DFT results

r²SCAN+rVV10 gives the band of the O-H stretch of weakly hydrogen-bonded OH bonded to Si (the higher in wavenumber of 2 such; 3 modes per cell) at the reacting site before the step O-H* + RuCpEt(CO)2 → O-Ru(C5H5)(CO)2* + C2H6 on OH-terminated α-cristobalite SiO2(101) with 4.9 single Si-OH groups per nm² (1.6 nm² cell) (remark: not checked against measurements) a surface-normal component of the infrared intensity per cell of 11 km/mol.
PBEsol gives the band of the antisymmetric C-H stretch of CH3 bonded to Ge (2 modes per cell) at the reacting site before the step CH3* + H* → CH4(g) (at two bonded surface atoms (Ge-CH3 and Ge-H)) on otherwise H-covered Si(110) (1.3 nm² cell) (remark: not checked against measurements) a surface-normal component of the infrared intensity per cell of 0.2 km/mol.
PBEsol predicts that the band of the Hf-N stretch of NH2 bonded to Hf and N (mixed with the symmetric Hf-N stretch of NH2 bonded to Hf and Si; one mode per cell) at the reacting site after the step N-HfCl3* + N2H4 → N-HfCl2(NHNH2)* + HCl (earlier: HfCl4 binds at N-H and loses Cl as HCl) on β-Si3N4(0001) with 6.0 NH2 and 6.0 NH per nm² (1.5 nm² cell) (remark: not checked against measurements; the product may have lower forms; less sure, as it couples to atoms that were held) has a surface-normal component of the infrared intensity per cell of 0.6 km/mol.
r²SCAN+rVV10 gives the band of the O-H stretch of OH bonded to two Hf (2 modes per cell) at the reacting site before the step O-H* + MoO2Cl2 → O-MoO2Cl* + HCl on amorphous HfO2 with 6.7 OH per nm² (1.2 nm² cell) (remark: not checked against measurements; one small patch, and a learned potential made the glass) a surface-normal component of the infrared intensity per cell of 64 km/mol.